Calculations on tetragonal Na2MgC4 in P42/nnm, tetragonal with DD-r²SCANH yield an excess of the least direct gap over the band gap by DD-r2SCANH of 0.06 eV. Calculations on tetragonal SrIF (strontium fluoroiodide) in P4/nmm, tetragonal with DD-r²SCANH with spin-orbit coupling yield an excess of the least direct gap over the band gap by DD-r2SCANH of 0.00 eV. Calculations on rhombohedral Rb2Ca(SeO3)2 in R-3m, rhombohedral with DD-r²SCANH with spin-orbit coupling yield an excess of the least direct gap over the band gap by DD-r2SCANH of 0.07 eV. Calculations on Si3ON3H in Cc with DD-r²SCANH yield an excess of the least direct gap over the band gap by DD-r2SCANH of 0.00 eV. Calculations on trigonal PaO2Cl in P-3m1, trigonal with DD-r²SCANH with spin-orbit coupling yield an excess of the least direct gap over the band gap by DD-r2SCANH of 0.33 eV. With DD-r²SCANH with spin-orbit coupling, we obtain for rhombohedral TlLaS2 in R-3m, rhombohedral an excess of the least direct gap over the band gap by DD-r2SCANH of 0.53 eV. With DD-r²SCANH with spin-orbit coupling, we obtain for monoclinic TaBr4 (tantalum tetrabromide) in C2/m, monoclinic an excess of the least direct gap over the band gap by DD-r2SCANH of 0.03 eV. Calculations on calcium scandium silicate garnet with DD-r²SCANH yield an excess of the least direct gap over the band gap by DD-r2SCANH of 0.00 eV. With DD-r²SCANH with spin-orbit coupling, we obtain for tetragonal CaSeO4 (calcium selenate) in I41/a, tetragonal an excess of the least direct gap over the band gap by DD-r2SCANH of 0.04 eV. With DD-r²SCANH with spin-orbit coupling, we obtain for orthorhombic Rb2P3 in Fmmm, orthorhombic an excess of the least direct gap over the band gap by DD-r2SCANH of 0.00 eV. With DD-r²SCANH with spin-orbit coupling, we obtain for AgBr2 in P-1 an excess of the least direct gap over the band gap by DD-r2SCANH of 0.05 eV. With DD-r²SCANH with spin-orbit coupling, we obtain for monoclinic RbCu3O2 in C2/c, monoclinic an excess of the least direct gap over the band gap by DD-r2SCANH of 0.00 eV.